Simulation summary

hydroxylated monoclinic HfO2(-111), with 2.3 terminal OH and 2.3 bridging OH per nm², F atom (bonded to S; 2.4 Å above the adsorbate-free surface's top heavy atom; one of 2 alike) of intact adsorbed SF4, coverage 0.76 per nm²
functional: r2SCAN+rVV10
remark: partly dissociated, with a bond stretched by over 18%; at best metastable, as a reacted form is lower
bond distance R(F–S): 1.60 Å